SevenNet-0 (machine-learned potential) gives Co3Ti3GeSi2 (P-6, No. 174) (ε = +3% along [0001], all other strain components zero) a strain energy per atom of 8.420 meV per atom and a uniaxial tensile stress (negative in compression) of 6.744 GPa. SevenNet-l3i5 (machine-learned potential) gives Sn4Ru3 (R-3m, No. 166) a C44 of 20.66 GPa, a polycrystalline Poisson's ratio ν (Hill average) of 0.413, a longitudinal wave speed c_L in a polycrystal of 3.915 km/s, a v_t (polycrystal) of 1.509 km/s and a Debye temperature from elastic constants of 189.7 K. r2SCAN meta-GGA gives AuAgCo4Y6 (I4/mmm, No. 139) (remark: doubtful) a volume per atom of 20.9 Å3/atom. SevenNet-0 (machine-learned potential) predicts that Cu4AgNi2Ru (R-3m, No. 166) has a ΔH_f of 0.20 eV/atom.